Computed values

Sn3SiS8 in Immm, No. 71 by MACE-MPA-0 (machine-learned potential) => formation energy -0.19 eV per atom
MoNbO5 in Amm2, No. 38, lattice parameters set to VMoO5 values by HSE06 => calculated E_g 0.00 eV
BiSrSbO6 in P312, No. 149, pressure: 10 GPa by PBEsol => electron effective mass m* 0.41 m₀
CaTlF3 in Pm-3m, No. 221, lattice parameters set to CsCaF3 values by GW (G0W0@PBE) => calculated E_g 7.03 eV